Calculated properties

| crystal | symmetry | method | cell volume per atom [A^3/atom] |
|---|---|---|---|
| orthorhombic InCu3O2 | Pmma, No. 51 | DFT (r2SCAN) | 15.4 |